DFT results

Q: What does r²SCAN give for a Mn<sub>i</sub> center in orthorhombic RhSi (space group Pnma) (remark: not checked against measurements)?
A: The dissolution energy of Mn, referenced to bulk Mn is 2.64 eV.

Q: What does PBEsol on r2SCAN+rVV10 geometries give for a shorted capacitor of tetragonal (P4mm) PbTiO3 (001) between Pt(001) electrodes (17 cation planes thick, ending in PbO, fcc Pt strained to fit the film, abrupt single-domain model, with Ba in place of all the outermost cations at its top interface, polarized away from the top interface) (remark: not checked against measurements)?
A: The shift in the top-electrode electron injection barrier, referenced to the stoichiometric interface is 0.18 eV.

Task: estimate the harmonic transition-state theory on optB88-vdW//rev-vdW-DF2 result for the reaction Ni(CH2CHCH2)(Cp)* → Ni(cyclo[CCHCHCHCH])(CH2CHCH2)* + H* on Ni/Si-terminated NiSi(111) precovered with 7.8 Ni per nm² (slab cell with a surface area of 1.16 nm²) (remark: the same calculation in rev-vdW-DF2 missed its lab check on clean surfaces' barriers; an adsorbed state may be short-lived; may be too fast, as any rise to the separated fragments isn't counted).
Answer: decadic logarithm of the forward rate coefficient in s⁻¹ at 200 °C 5.3, decadic logarithm of the forward rate coefficient in s⁻¹ at 300 °C 6.6 and decadic logarithm of the forward rate coefficient in s⁻¹ at 400 °C 7.6

Task: estimate the r2SCAN with HSE06 band edges result for interstitial Ta in Ga3AlP4 (space group P-43m) (an ordered alloy, in the growth that favours it most, with chemical potentials relative to the elements of -1 eV for Ta) (remark: a lower state may be missing; the defect may not keep this charge in a larger cell; an unsure finite-size correction; not checked against measurements).
Answer: formation energy in the +5 charge state with the Fermi level at the valence band maximum 3.18 eV

Task: estimate the HSE06 (relaxed in HSE06) result for H_i defect in amorphous In-Sn oxide, cation ratio In:Sn = 5:1 (155-atom supercell, sample 6, E<sub>F</sub> at the CBM, referenced to ½H<sub>2</sub>) (remark: a learned potential made the glass; not checked against measurements; includes a lasting rearrangement of the glass).
Answer: minimum E<sub>form</sub> over sites (q = -1, hydroxyl next to 2 trapped electrons) 0.89 eV

Task: estimate the HSE06 on r2SCAN geometries result for an O atom (bonded to 1 Ga and 3 Zn at 1.82 to 2.13 Å) in amorphous Ga-Zn oxide (Ga:Zn = 1:5) (defect-free, quenched sample 3) (remark: such values missed their lab check; a learned potential made the glass).
Answer: C_Q (e²qQ/h) of ¹⁷O -1.85 MHz

Q: What does optB86b-vdW on r2SCAN geometries give for a vanadium-for-aluminum substitution in cubic AlNi (space group Pm-3m) (remark: not checked against measurements)?
A: The solution energy of V relative to bulk V and bulk Al is 1.28 eV.

Q: What does ωB97X-D3(BJ) give for vapor-phase HBr addition to RuOF<sub>4</sub> producing Ru(OH)BrF<sub>4</sub> (remark: spin-contaminated)?
A: The ΔS‡ (298 K, 1 bar, singlet path, vs. separated reactants) is -135.9 J/(mol K) and the ΔZPVE from the separated reactants to the singlet TS is -3.1 kJ mol⁻¹.

Task: estimate the TASK on r2SCAN geometries result for antimony-doped In<sub>2</sub>O<sub>3</sub> (Ia-3) containing 9.5×10²⁰ cm⁻³ of substitutional Sb_In (3.12% of that sublattice) (periodically repeated neutral dopants, site with 6 O neighbors and point symmetry -3, r2SCAN lattice constants of the pristine host, no SOC) (remark: the same calculation in HSE06 missed its lab check; another form is close in energy, and other methods may prefer it).
Answer: theoretical band gap change of the undoped host at the same electron concentration in a jellium background -0.107 eV, absorption-edge upshift ΔE (undoped host + jellium, same electron concentration n) 1.535 eV, optical mass of the pristine host at the same free-electron density with compensating jellium 0.458 m0 and unscreened plasma frequency of the undoped host with the same number of electrons in a jellium background 2.40 eV

Task: estimate the DD-PBE0 on HSE06 geometries result for a Cu<sub>Ga</sub> center in GaP (charge -1, spin 1/2, about C1 symmetry, nucleus: Ga with 4 P at 2.34 to 2.37 Å, 3.87 Å from the atom with the most spin) (remark: the isotropic part lacks core polarization).
Answer: isotropic hf interaction constant a of ⁶⁹Ga -26.8 MHz and axial hyperfine coupling constant b of ⁶⁹Ga (with A∥ = a + 2b) -0.62 MHz

Task: estimate the r²SCAN result for GaN (P63mc) with Ti on 6.25% of the Ga sites (2.7×10²¹ cm⁻³) (periodic array of neutral dopants, at the undoped r2SCAN lattice, site symmetry m, no spin-orbit coupling) (remark: not checked against measurements; another form is close in energy, and other methods may prefer it; dopant states pin the Fermi level, so the carrier count is an estimate).
Answer: Ti character of the CBM 0.7 % and conduction-band-edge spin splitting ΔE<sub>c</sub> (minority − majority) 0.015 eV

Q: What does rev-vdW-DF2//r2SCAN+rVV10 give for the reaction O-H* + VO(OiPr)3 → O-VO(OiPr)2* + iPrOH (first ligand exchange) on hydroxylated monoclinic HfO<sub>2</sub>(-111) with 2.3 terminal and 2.3 bridging OH/nm² (in-plane supercell area 1.31 nm²) (remark: r2SCAN+rVV10 missed its lab check on barriers)?
A: The forward reaction barrier from the adsorbed state is 0.39 eV and the transition state energy with respect to the isolated reactants is -1.73 eV.

Q: What does r2SCAN+rVV10 give for the etch step CF3I(g) → CF3 (on 1 In) + I (on 1 P) (CF3I breaking its C-I bond) on bare (110) facet of InP (1.47 nm² slab cell)?
A: The zero-point correction to the activation barrier from the adsorbed state is -0.04 eV, the change in zero-point energy from the separated reactants to the transition state is -0.03 eV, the change in zero-point energy on adsorption, before reaction is 0.01 eV and the zero-point energy correction to the reaction energy, from separated reactants to product is -0.01 eV.

Q: What does ωB97M-V//ωB97X-D3(BJ) give for the gas-phase dissociation PMe2(tBu)⁺ → PMe2⁺ + tBu (remark: not checked against measurements)?
A: The dissociation energy D_0 is 3.05 eV.

Q: What does r2SCAN on r2SCAN+rVV10 geometries give for a surface Al atom (bonded to 3 N, and to N of the adsorbate; 0.2 Å above the adsorbate-free surface's top heavy atom) beside the adsorbed product of the step SiH3(NiPr2) → SiH3* + NiPr2* on bare AlN(10-10) (coverage 1.08 per nm²) (remark: the product may have lower forms)?
A: The Q<sub>Bader</sub> of Al (ground state) is 2.41 e and the Bader charge of Al with the core hole (hole charge included) is 2.67 e.

Task: estimate the harmonic transition-state theory on optB88-vdW//rev-vdW-DF2 result for Ru(CH<sub>2</sub>CHCHCH<sub>2</sub>)(CO)<sub>3</sub>(ads) → Ru(CH<sub>2</sub>CHCHCH)(CO)<sub>3</sub>(ads) + H(ads) on Ru(0001) at a NH precoverage of 7.5 nm⁻² (slab cell with a surface area of 1.59 nm²) (remark: the same calculation in rev-vdW-DF2 missed its lab check on clean surfaces' barriers; a ligand is bound by another atom than usual; the layer has a lower arrangement that the search missed; may be too fast, as any rise to the separated fragments isn't counted).
Answer: decadic logarithm of the forward rate coefficient in s⁻¹ at 200 °C 7.9, decadic logarithm of the forward rate coefficient in s⁻¹ at 300 °C 8.8 and decadic logarithm of the forward rate coefficient in s⁻¹ at 400 °C 9.4

Task: estimate the rev-vdW-DF2 on r2SCAN+rVV10 geometries result for one He atom in a-La<sub>2</sub>Si<sub>2</sub>O<sub>7</sub> (at one cell's bottleneck, in a ring of 3 La, 1 Si and 4 O atoms, centred 1.54 Å from the nearest atom of the undisturbed glass, closest contact He to O 2.30 Å) (remark: not checked against measurements; a learned potential made the glass; bonds of the glass change).
Answer: percolation barrier for permeation through the glass, measured from the free gas 0.95 eV and diffusion barrier (highest point on the lowest-barrier path through the glass, relative to the lowest-energy site) 0.99 eV

Task: estimate the r2SCAN-D4//ωB97X-D3(BJ) result for the gas-phase abstraction from the aluminum complex Al(N(CH<sub>3</sub>)<sub>2</sub>)3 by CH<sub>3</sub>, yielding Al(CH<sub>3</sub>NCH<sub>2</sub>)(N(CH<sub>3</sub>)<sub>2</sub>)2 and CH<sub>4</sub> (remark: the same calculation in ωB97M-V missed its lab check on activation energies).
Answer: enthalpic barrier at 298 K from infinitely separated reactants along the doublet reaction path 16.5 kJ mol⁻¹

Q: What does ωB97M-V//ωB97X-D3(BJ) give for the gas-phase dissociative ionization e⁻ + La(vinyl)3 → La(vinyl)2 + C2H3⁺ + 2 e⁻ (remark: not checked against measurements)?
A: The thermodynamic threshold energy at 0 K is 11.91 eV.

Task: estimate the transition-state theory on ωB97M-V//r2SCAN+rVV10 result for the reaction Cr(CO)6 → Cr(CO)5* + CO (neutral ligand's displacement) on hydroxylated α-Al<sub>2</sub>O<sub>3</sub> substrate, (0001) face, bridging OH site density 15.3 nm⁻² (in-plane supercell area 1.37 nm²) (remark: not checked against measurements; the saddle may be that of another motion).
Answer: common logarithm of the barrier-crossing frequency per free site, in s⁻¹, from the gas at 1 Torr and 100 °C -11.4, common logarithm of the barrier-crossing frequency per free site, in s⁻¹, from the gas at 1 Torr and 200 °C -8.5, common logarithm of the barrier-crossing frequency per free site, in s⁻¹, from the gas at 1 Torr and 300 °C -6.6, common logarithm of the barrier-crossing frequency per free site, in s⁻¹, from the gas at 1 Torr and 400 °C -5.2, log10[k(100 °C)/s⁻¹], starting from the adsorbed state -5.3 and log10[k(200 °C)/s⁻¹], starting from the adsorbed state -1.3

Task: estimate the r2SCAN on r2SCAN+rVV10 geometries result for the reaction Ge-Ge + NH3 → Ge-NH2 + H-Ge of one molecule with one Ge-Ge bond in a-GeSe (search over bonds of this kind, lowest result) (remark: the same calculation in r2SCAN+rVV10 missed its lab check on reaction energies; a learned potential made the glass).
Answer: ΔE<sub>r</sub> with respect to the isolated gas molecule and the empty glass host (exothermic if < 0) 0.61 eV

Q: What does PBEsol with a finer k-mesh on r2SCAN+rVV10 geometries give for (001)-oriented polar orthorhombic Hf<sub>0.5</sub>Zr<sub>0.5</sub>O<sub>2</sub> (space group Pca2_1) between short-circuited (110)-oriented tungsten electrodes (8 cation planes thick, ordered alloy, bcc W strained to fit the film, abrupt single-domain model, polarization counted from cubic fluorite, with Al in place of all the outermost cations and 1/2 O removed for each outermost cation at its top interface, at the top electrode) (remark: the same calculation in r2SCAN+rVV10 missed its lab check; includes any change in the interface's bonding)?
A: The electron barrier with polarization pointing away from the electrode minus that with it pointing toward the electrode is 0.73 eV.

Task: estimate the r²SCAN result for an In atom (bonded to 6 O; 3.29 Å from the defect) at interstitial H (charge +1; as a hydroxyl; nearest metals Ga at 2.3 Å, Ga at 2.5 Å, Ga at 2.6 Å, Ga at 2.7 Å and Ga at 2.9 Å) in amorphous oxide of In and Ga in the atomic ratio 1:5 (remark: such values missed their lab check, which had only other elements; a learned potential made the glass).
Answer: indium-115 quadrupolar coupling C_Q 216 MHz and quadrupole asymmetry parameter η 0.61

Q: What does r2SCAN-D4//ωB97X-D3(BJ) give for electron-impact dissociative ionization of gaseous ZrCl<sub>3</sub>(hfac) to neutral ZrCl<sub>3</sub> and a rearranged hfac⁺ cation, with 2 electrons leaving (hfac: hexafluoroacetylacetonato) (remark: not checked against measurements)?
A: The thermodynamic threshold energy at 0 K is 15.12 eV.